amorphous InGaZnO4 (cooled at 270 K/ps), In atom (with a share of the trapped electrons; neighbours O at 2.06, 2.42 and 2.43 Å; nearest metal Zn at 3.14 Å; 2.84 Å from the defect) at interstitial H (charge -1; as a hydroxyl; nearest metals In at 2.6 Å, In at 2.7 Å, Ga at 2.8 Å, In at 2.8 Å and In at 3.0 Å) | DFT-r2SCAN (remark: not checked against measurements; a learned potential made the glass; metals trap two of the electrons, and in HSE06 such forms are almost never as stable as charge +1; includes a lasting rearrangement of the glass; without the cell's charged background, about 0.2 eV higher per unit of positive charge; with the core hole its sign may differ) | initial-state contribution to the In 1s binding energy shift from the average over In atoms in the defect-free film 0.19 eV | In 1s binding energy shift in the initial-state approximation, relative to the same atom without the defect 0.17 eV